wolframite-type gallium tantalate (space group P2/c), +1.2% isotropic strain within the (001) plane; evGW@r2SCAN; calculated smallest direct gap 6.208 eV
B4 Sc1 V1 (space group P6/mmm); DFT (PBEsol); lowest optical phonon at the zone centre (negative if imaginary) 278.6 cm⁻¹; resistivity from phonons at 300 K (in the basal plane) 8.398 μΩ cm; resistivity from phonons at 300 K (along c) 17.73 μΩ cm; electron-phonon coupling constant λ 0.194; electrons' mean free path at 300 K 19.43 nm
Cd1 Hg3 Se8 Zn4 (space group P3m1), same cell size and shape as CdHg<sub>3</sub>Zn<sub>4</sub>S<sub>8</sub>; HSE06 hybrid DFT; calculated band gap 0.91 eV
C3 Hf2 Zr1 (space group I4/mmm); DFT (PBEsol); resistivity times mean free path, ρλ (along c) 31.22 10⁻¹⁶ Ω m²
Ni5 Sb1 (space group Cmmm); r2SCAN+rVV10; formation energy -0.03 eV per atom
Cd1 Ga4 P4 Se1 (space group R3m), +1% [0001] uniaxial strain, lateral dimensions fixed; optB88-vdW; calculated band gap 0.99 eV
InSiTe3 (space group P-31m); HSE06+D3 (remark: without LO-TO splitting); highest zone-center phonon frequency 500 cm⁻¹
Ag1 As2 Ga3 Te2 (space group P-4m2), same cell size and shape as AgAl<sub>3</sub>As<sub>2</sub>Te<sub>2</sub>; PET-OMAD-S (machine-learned potential) (remark: without LO-TO splitting); highest zone-center phonon frequency 248 cm⁻¹
delafossite LaCuO<sub>2</sub> (space group R-3m), +3% [11-20] uniaxial strain, lateral dimensions fixed; HSE06 hybrid DFT; calculated smallest direct gap 3.927 eV; energy relative to the unstrained cell 8.002 meV/atom; uniaxial stress, positive in tension 4.601 GPa
MgHfPtZn (space group F-43m), at 15 GPa; PBEsol+SOC; lowest optical phonon at the zone centre (negative if imaginary) 125.2 cm⁻¹
ScInSe3 (space group P21/m); HSE06 hybrid DFT; calculated band gap 1.99 eV
Ga5 In1 Sb6 (space group P31m); DFT (PBEsol); lowest optical phonon at the zone centre (negative if imaginary) 34.97 cm⁻¹; mean lattice thermal conductivity at 300 K 13.79 W/(m K); lattice thermal conductivity across the c axis at 300 K 13.57 W/(m K); lattice thermal conductivity along the c axis at 300 K 14.21 W/(m K); mean lattice thermal conductivity at 300 K with a single isotope of each element 13.94 W/(m K)